* rutile GeO2 [P42/mnm], ruthenium dopant on a germanium site (RuGe), charge +1, spin 3/2, about D2h symmetry, nucleus: O with 3 Ge at 1.88 to 1.91 Å, 3.92 Å from the atom with the most spin, mean of 8 alike: r2SCAN on HSE06 geometries (remark: in a test radical the isotropic part was over 25% off the all-electron value) isotropic ¹⁷O hyperfine coupling a -0.60 MHz, axial ¹⁷O hyperfine coupling b (A∥ = a + 2b) -0.42 MHz
* HfO2 [Pca21], lanthanum dopant on a hafnium site (LaHf), charge +2, spin 3/2, about C1 symmetry, nucleus: O with 3 Hf at 2.14 to 2.27 Å and 1 O at 2.29 Å, with the most spin: PBEsol on HSE06 geometries (remark: a lower, rearranged state exists; the ground state is unsure; the defect's images may have set the spin's place; the electron may be partly the host's own) isotropic ¹⁷O hyperfine coupling a -11.0 MHz, axial ¹⁷O hyperfine coupling b (A∥ = a + 2b) -23.5 MHz, quadrupole coupling eQVzz/h of ¹⁷O -6.09 MHz, net spin on the atom (in its Voronoi cell) 0.481 electrons
* β-Ga2O3 [C2/m], In on Ga's site next to Li on Ga's site, charge -1, spin 1/2, on the Ga site with 4 O at a mean 1.84 Å and the Ga site with 6 O at a mean 2.00 Å, about C1 symmetry, nucleus: O with 2 Ga at 1.78 to 1.84 Å and 1 Li at 1.83 Å, 2.77 Å from the atom with the most spin: r2SCAN on HSE06 geometries (remark: in a test radical the isotropic part was over 25% off the all-electron value) isotropic ¹⁷O hyperfine coupling a -16.2 MHz, axial ¹⁷O hyperfine coupling b (A∥ = a + 2b) -16.9 MHz
* monoclinic ZrO2, hafnium dopant on a zirconium site next to a germanium dopant on a zirconium site (HfZr–GeZr), charge +1, spin 1/2, about C1 symmetry, nucleus: O with 1 Hf at 2.13 Å and 2 Zr at 2.21 to 2.22 Å, with the most spin: PBEsol on HSE06 geometries isotropic ¹⁷O hyperfine coupling a -24.6 MHz, axial ¹⁷O hyperfine coupling b (A∥ = a + 2b) -84.3 MHz, quadrupole coupling eQVzz/h of ¹⁷O -7.91 MHz, net spin on the atom (in its Voronoi cell) 0.550 electrons
* α-Al2O3 [R-3c], magnesium dopant on an aluminum site next to a gallium dopant on an aluminum site (MgAl–GaAl), charge 0, spin 1/2, about C1 symmetry, nucleus: O with 3 Al at 1.86 to 1.95 Å and 1 Ga at 2.08 Å, 2.54 Å from the atom with the most spin: PBEsol on HSE06 geometries isotropic ¹⁷O hyperfine coupling a -4.17 MHz, axial ¹⁷O hyperfine coupling b (A∥ = a + 2b) -9.54 MHz, quadrupole coupling eQVzz/h of ¹⁷O 2.31 MHz, net spin on the atom (in its Voronoi cell) 0.057 electrons
* α-quartz SiO2 [P3221], lead dopant on a silicon site (PbSi), charge -1, spin 1/2, about C1 symmetry, nucleus: O with 1 Si at 1.58 Å and 1 Pb at 2.10 Å, 2.1 Å from the atom with the most spin: HSE06 isotropic ¹⁷O hyperfine coupling a -72.3 MHz, axial ¹⁷O hyperfine coupling b (A∥ = a + 2b) -17.7 MHz, quadrupole coupling eQVzz/h of ¹⁷O -4.07 MHz, field-gradient asymmetry η 0.85, net spin on the atom (in its Voronoi cell) 0.103 electrons, net s spin on the atom (in its PAW sphere) 0.009 electrons
* B1 MgO, vacancy on the oxygen sublattice next to a nitrogen dopant on an oxygen site (VO–NO), charge +2, spin 1/2, about C2 symmetry, nucleus: O with 6 Mg at 2.06 to 2.18 Å, 2.89 Å from the atom with the most spin, mean of 2 alike: HSE06 isotropic ¹⁷O hyperfine coupling a -5.34 MHz, axial ¹⁷O hyperfine coupling b (A∥ = a + 2b) -4.54 MHz, quadrupole coupling eQVzz/h of ¹⁷O -0.69 MHz, field-gradient asymmetry η 0.83, net spin on the atom (in its Voronoi cell) 0.024 electrons, net s spin on the atom (in its PAW sphere) 0.001 electrons
* ZrHfO4 [Pc], tungsten dopant on a hafnium site next to a magnesium dopant on a hafnium site (WHf–MgHf), polar orthorhombic phase, Hf and Zr in alternate (001) planes, charge +1, spin 1/2, about C1 symmetry, nucleus: O with 2 Zr at 2.04 to 2.12 Å and 1 Hf at 2.16 Å, 2.8 Å from the atom with the most spin: PBEsol on HSE06 geometries isotropic ¹⁷O hyperfine coupling a -3.94 MHz, axial ¹⁷O hyperfine coupling b (A∥ = a + 2b) -5.65 MHz, quadrupole coupling eQVzz/h of ¹⁷O 1.88 MHz, net spin on the atom (in its Voronoi cell) 0.034 electrons